DFT results

Task: estimate the r2SCAN+rVV10 result for a neutral hafnium-on-arsenic antisite (site 2 of 2) in Ca₃Sc₂HfAs₆ (C2/m, #12) (36-atom cell).
Answer: DOS within ~0.4 eV of EF 0.220 states/eV per atom

Task: estimate the HSE06 result for PtAu (P63/mmc).
Answer: DOS within ~0.4 eV of EF 0.430 states/eV per atom

Q: What does HSE06 give for a neutral copper vacancy defect in Ba₂MgCu₂ (P4/mbm, #127) (40-atom cell) (remark: doubtful: the cells may differ in a second way, such as a distortion that only some of them made, so their differences needn't come from the stated change)?
A: The DOS within ~0.4 eV of EF is 0.637 states/eV per atom.

Task: estimate the SOGGA result for BaSrLa8Mg2 (I4/mmm).
Answer: DOS within ~0.4 eV of EF 1.411 states/eV per atom

Q: What does r2SCAN give for tin at the thallium position in Fr₂AgTlI₆ (Fm-3m, #225) (1 in 4) (remark: doubtful)?
A: The DOS within ~0.4 eV of EF is 0.288 states/eV per atom.

Q: What does PBEsol give for Sc6NbO12 (R-3)?
A: The DOS within ~0.4 eV of EF is 0.589 states/eV per atom.

Task: estimate the SCAN+rVV10 result for tin at the tantalum position in anti-CdI2-type Ta₂C (1 in 18).
Answer: DOS within ~0.4 eV of EF 0.261 states/eV per atom

Task: estimate the SOGGA result for La₂CoPdC (P4/mmm, #123).
Answer: DOS within ~0.4 eV of EF 0.566 states/eV per atom

Q: What does r2SCAN give for a neutral cobalt vacancy defect in Rh₇Co₂ (P-31m, #162) (27-atom cell) (remark: not the ground state)?
A: The DOS within ~0.4 eV of EF is 1.268 states/eV per atom, the spin polarisation near the Fermi level is -5.52 %, the cell spin magnetic moment is 21.15 Bohr magnetons and the largest local magnetic moment (spin contribution) is 2.276 Bohr magnetons.

Task: estimate the LDA result for TiSi₂ (P3₂12, #153).
Answer: DOS within ~0.4 eV of EF 0.427 states/eV per atom

Task: estimate the HSE06 result for S substituting for Te (next to 4 Ba and 2 La) in BaLaTe2 (P4/mmm) (1 in 16).
Answer: DOS within ~0.4 eV of EF 0.369 states/eV per atom

Q: What does BEEF-vdW give for MgLaAg (P-62m, #189)?
A: The DOS within ~0.4 eV of EF is 1.042 states/eV per atom.

Q: What does HSE06 give for niobium at the tantalum position (next to 7 Al, 5 Cu, 1 Ta and 3 W) in Ta₃WCu₄Al₄ (Cm, #8) (1 in 9)?
A: The DOS within ~0.4 eV of EF is 0.279 states/eV per atom.

Task: estimate the HSE06 result for a neutral tin vacancy defect (5-fold site) in La₂Pt₄AuSn₃ (P-4m2, #115) (30-atom cell).
Answer: DOS within ~0.4 eV of EF 0.458 states/eV per atom

Q: What does r2SCAN give for Ti4MnTe4 (I4/m)?
A: The DOS within ~0.4 eV of EF is 0.708 states/eV per atom, the spin polarisation near the Fermi level is -3.61 % and the largest local magnetic moment (spin contribution) is 3.063 Bohr magnetons.

Task: estimate the r2SCAN result for zinc at the copper position (next to 6 Ag and 6 Cu) in CoAg₃Cu₄ (R3m, #160) (25% Zn).
Answer: DOS within ~0.4 eV of EF 0.394 states/eV per atom, spin polarisation near the Fermi level -32.09 %, cell spin magnetic moment 1.966 Bohr magnetons and largest local magnetic moment (spin contribution) 2.062 Bohr magnetons

Task: estimate the PBEsol result for calcium at the magnesium position (next to 3 Ni and 5 Rh) in Mg₄Rh₃Ni (R-3m, #166) (1 in 16).
Answer: DOS within ~0.4 eV of EF 0.631 states/eV per atom

Q: What does BEEF-vdW give for Sc₅ZrRh₆ (C2/m, #12)?
A: The DOS within ~0.4 eV of EF is 0.561 states/eV per atom.

Task: estimate the r2SCAN-L result for BaSr₄Ca₈ (C2/m, #12).
Answer: DOS within ~0.4 eV of EF 1.264 states/eV per atom

Q: What does r2SCAN give for chlorine at the tellurium position in Zr₂N₂Te (P6₃/mmc, #194) (1 in 6)?
A: The DOS within ~0.4 eV of EF is 0.098 states/eV per atom.

Task: estimate the r2SCAN result for CaCuAs (I4₁md, #109).
Answer: DOS within ~0.4 eV of EF 0.239 states/eV per atom

Q: What does PBEsol give for a neutral Mg-on-Zr antisite in MgZr3N (Pm-3m) (35-atom cell)?
A: The DOS within ~0.4 eV of EF is 0.553 states/eV per atom.

Task: estimate the HSE06 result for cadmium at the indium position in Ba₅InSi₂ (Fmmm, #69) (1 in 4).
Answer: DOS within ~0.4 eV of EF 0.634 states/eV per atom

Q: What does LDA give for tellurium at the sulfur position (site 1 of 2) in Sc₈As₃SeS₄ (R-3m, #166) (1 in 8)?
A: The DOS within ~0.4 eV of EF is 0.465 states/eV per atom.